DFT results

DFT-r2SCAN gives Mg2AgInS4 (space group Cm, #8) (remark: doubtful) a hole effective mass (harmonic mean over directions) of 0.941 m_e.